crystal	symmetry	method	result
Bi5 In4 Mg3	C2/m, #12	r2SCAN+rVV10	occupied Bi 6p band centre relative to E<sub>F</sub> -2.60 eV
Cs2VCl5F	I4mm	r2SCAN+U+rVV10	volume per atom 28.2 Å^3/atom
Ca2 Ni1 Pd3 Sn4	P-4m2, #115	r²SCAN	density of states at the Fermi level 0.47 per eV per atom
Ac1 Na3 Nd2 Te6	C2/m, #12	r2SCAN+rVV10	VB1–VB2 splitting 0.00 eV
In1 Zn2 Zr4	Cc, #9	r²SCAN	shortest Zr–Zn distance 2.67 Å; shortest Zr–In distance 2.97 Å
Ag1 Ba1 Mg1 Sr1	Amm2, #38	r²SCAN	Bader partial charge averaged over Ba sites 1.03 e; Bader partial charge averaged over Sr sites 1.14 e; Bader partial charge averaged over Mg sites -0.25 e; Bader partial charge averaged over Ag sites -1.92 e
LaMgGa	Pnma	r²SCAN	enthalpy of formation -0.49 eV/atom
Rb4 Te4 V1	P4<sub>2</sub>/nmc, #137	r2SCAN+rVV10 shifted to the HSE06 gap	static refractive index n(0) 2.12; ε<sub>inf</sub> 4.50; n(589 nm) 2.69; zero-frequency electronic birefringence Δn(0) 0.005; birefringence at 589 nm 0.446; direct absorption edge (α = 1 μm⁻¹) 1.61 eV
Mg14 Ti1 Zn1	P-6m2, #187	r²SCAN	Bader partial charge averaged over Mg sites 0.53 e; Bader partial charge averaged over Ti sites -4.71 e; Bader partial charge averaged over Zn sites -2.38 e
Cl8 H2 Tl1 U1	P-1, #2	r2SCAN+rVV10 shifted to the HSE06 gap	direct absorption edge (α = 1 μm⁻¹) 4.45 eV; calculated absorption onset relative to the band gap 1.02 eV; direct absorption edge (α = 10 μm⁻¹) 4.66 eV; linear absorption coefficient (direct transitions, 589 nm) 0.00 per μm; ideal solar cell efficiency η (thickness L = 0.5 μm, direct absorption) 0.1 %
Ga2 Rh2 Sr3	Pbcm, #57	r²SCAN	plasma energy 1.78 eV; rms Fermi velocity ⟨v_F²⟩^(1/2) 2.67 ×10⁵ m/s; ρ·λ 45.0 ×10⁻¹⁶ Ω m²; minimum plasma frequency 1.54 eV; largest principal plasma frequency 2.00 eV; ρλ along the most favorable axis 35.7 ×10⁻¹⁶ Ω m²
Mn5Co6Sb	Immm	r²SCAN	V<sub>zz</sub>(Sb) -1.59 ×10²¹ V/m²; electric field gradient asymmetry η at the antimony nucleus 0.23; Sb quadrupolar coupling magnitude 20.9 MHz; maximum antimony nuclear quadrupole resonance (NQR) frequency 6.20 MHz
Na3 Sb2 Sc1 Se6	C2/m, #12	r2SCAN+rVV10	V<sub>zz</sub>(Sc) 0.29 ×10²¹ V/m²; electric field gradient asymmetry η at the scandium nucleus 0.33; Sc quadrupolar coupling magnitude 1.54 MHz; maximum scandium nuclear quadrupole resonance (NQR) frequency 0.327 MHz; V<sub>zz</sub>(Sb) -0.33 ×10²¹ V/m²; electric field gradient asymmetry η at the antimony nucleus 0.65
As1 Bi3 Pd4 Sr2	P-4m2, #115	HSE	calculated bandgap energy 0.00 eV
B2 P1 Pt8	C2/m, #12	r²SCAN	density of states at the Fermi level 0.41 per eV per atom
4H-SnSe2	P63mc	r2SCAN with spin–orbit coupling	valence-band spin splitting Δ<sub>v</sub> 1 meV; conduction-band spin splitting 0.00 meV; spin-splitting parameter α of the conduction band 0.16 eV Å